| crystal | symmetry | method | energy of formation [eV/atom] |
|---|---|---|---|
| Ga1 Pb1 Rh2 | P6₃/mmc, no. 194 | DFT (r2SCAN) | -0.34 |
| K2 S5 Zr2 | C2/m, no. 12 | r²SCAN+rVV10 | -1.76 |
| LaOsRh2Si2 | Cmmm | DFT (r2SCAN) | -0.87 |
| I5 Sb1 Sr4 | Cmmm, no. 65 | r²SCAN+rVV10 | -1.79 |